Computed values

When Co₂TiGe (space group Pm3̄m) is calculated with PET-OMat-S (machine-learned potential), the K0 is 158 GPa.

Experiment gives unstrained Al2Sr3O6 (Pa-3) a band gap of 6.3 eV. We ran PBEsol on Al₂Sr₃O₆ (space group I4/mmm) (-1.2% biaxial strain in the (100) plane) and found that its computed E_gap is 2.18 eV.

We ran vdW-DF-cx on C8H12S4 (space group P-1) and found that its atomic volume is 11.1 Å^3/atom.

We ran r2SCAN+SOC on W2O5 (space group C2/c) (-3% biaxial strain in the (001) plane, other dimensions held) and found that its density of states N(E) averaged over approximately EF ± 0.4 eV is 0.363 states/eV per atom.